formula, space group, system, theory, result
MgCu5, R32, interstitial Br, r²SCAN, volume that one added Br atom takes up 38.2 Å³; change of the cell's net moment with one Br atom added 0.00 μB
NbTa5C6, No. 12, dilute Cu solute, r²SCAN, heat of solution of Cu 2.48 eV; heat of solution of Cu at saturation 2.48 eV; change of volume by one atom of Cu -0.7 Å³; excess of the heat at saturation over that from the element 0.00 eV
Pt7Rh16Y, No. 8, (2 0 -1)-oriented surface, r²SCAN, surface energy 2.18 J/m2
Al15Ca2Sr2, No. 166, -, r²SCAN, net magnetic moment 0.00 μB/atom